Calculated properties

Crystal & Symmetry & Theory & Phonon-limited TCR at 300 K [% per K] \\
\hline
YbZn$_{2}$ & Imma & DFT-PBEsol & 0.35 \\
RhHg$_{2}$ & P4/mmm & DFT-PBEsol & 0.35 \\
Sc$_{2}$OsAg & Fm$\bar{3}$m & DFT-PBEsol & 0.37 \\